Calculated properties

compound; space group; system; functional; remark; result
Al3Ir4KAs; P4/nmm; -; r2SCAN+rVV10; -; "D_calc 10.81 g/cm³; energy relative to competing phases 25 meV/atom; crystal binding energy relative to isolated atoms 5.87 eV atom⁻¹; electronic DOS g(EF) 0.15 per eV per atom"
Gd5Sr2As5O2; I4/mmm; -; r2SCAN; the magnetic order is undecided; "max. atomic moment 7.03 μ_B; saturation magnetisation μ_0M_s 0.00 T; magnitude of the spin polarization at the Fermi level 0.00 %; energy gain of the FM state over the most stable alternative spin configuration -3 meV per magnetic atom"
SnMgLi2Se4; Pmn2_1; -; the study of doping limits (r2SCAN+rVV10, against HSE06's band edges); -; "depth of the n-type pinning level below the bottom of the conduction band 0.70 eV; VBM-referenced Fermi energy at the hole-doping limit 0.83 eV; lower of the two doping limits, each measured into the gap from its band edge 0.70 eV"
RhHfAs; P6_3mc; (10-10) facet; r2SCAN; -; surface energy per unit area 1.89 J m⁻²
Sc2SbSe; R-3m; -; PBEsol; -; bulk modulus B 80 GPa
NbNaSeS; P6_3mc; start: r²SCAN; GW (G0W0 from r2SCAN); -; computed band gap 1.13 eV
Y8SnTa3O21; C2; -; r2SCANh; -; magnetic moment 0.00 μ_B/atom
GaLu2Si2; P4/mbm; -; r2SCAN; -; "D_calc 8.37 g/cm³; energy relative to competing phases 25 meV/atom; crystal binding energy relative to isolated atoms 4.84 eV atom⁻¹; electronic DOS g(EF) 0.29 per eV per atom"
SiBAsO6; P1; -; r2SCAN+rVV10; -; "electron DOS mass 0.67 m_0; hole density-of-states effective mass 10.06 m_0; smallest splitting between the lowest and next conduction bands near the conduction band minimum 3.42 eV; minimum directional electron effective mass 0.58 m_0; heaviest principal electron mass 0.88 m_0; splitting between the spin-up and spin-down conduction band minima 0.00 eV"
KTa4BTe4; Ima2; -; r2SCAN; -; bulk modulus B 26 GPa
Re2W5C7; Amm2; -; PBEsol; -; magnetic moment 0.00 μ_B/atom
BaPbAl4O14B4; P-1; -; r2SCAN; -; formation energy -2.84 eV atom⁻¹
AlCoGeO5; P-1; (100) facet, no spin; r2SCAN; -; surface energy per unit area 1.27 J m⁻²
Mn13Na2Ge3; I4/mmm; -; r2SCAN; -; "D_calc 5.29 g/cm³; energy relative to competing phases 24 meV/atom; crystal binding energy relative to isolated atoms 3.18 eV atom⁻¹; electronic DOS g(EF) 0.40 per eV per atom"
HfMgF6; Fm-3m; -; r2SCAN; -; magnetic moment 0.00 μ_B/atom
HfAu2MgO4; Pbcn; N substituting for O; r2SCAN, against HSE06's band edges; -; "deepest defect transition level, from the nearer of the VBM and CBM 0.36 eV; EA − EV of the dopant 0.36 eV"